| Formula | System | Method | Remark | Electron affinity [eV] |
|---|---|---|---|---|
| W₂S₃Se | atomically thin sheet, isotropic in-plane strain of +2% | MS2 | doubtful | 4.45 |
| cobalt chloride (CoCl₂) | atomically thin sheet | rVV10 | - | 6.11 |
| ZrHfSe₄ | atomically thin sheet | HSE06@PBE | - | 4.71 |
| WSeTe | atomically thin sheet | rev-vdW-DF2 | doubtful | 4.03 |